Within HSE06 on r2SCAN geometries, an O atom (bonded to 2 Ga and 1 Zn; 3.54 Å from the defect) at an O vacancy holding one H (charge -1; as H on metal; the missing O was bonded to 1 In and 2 Zn; nearest metals Zn at 1.9 Å, In at 2.4 Å, Zn at 2.8 Å, Ga at 3.2 Å and Ga at 3.4 Å) in amorphous InGaZnO4 of low density (5.24 g/cm³) (remark: such values missed their lab check; a learned potential made the glass; metals trap two of the electrons, and in HSE06 such forms are almost never as stable as charge +1) is found to have a ¹⁷O NMR quadrupolar coupling parameter C_Q of 5.58 MHz.